| crystal | symmetry | case | measured | functional | calculated band gap [eV] |
|---|---|---|---|---|---|
| LuNi2Si2 | I4/mmm, no. 139 | ε_[100] = +2%, uniaxial | - | r2SCAN | 0.00 |
| In2S3 | R-3c, no. 167 | - | In2S3 (β, I41/amd): band gap = 2.0 eV (direct) | HSE06 | 1.42 |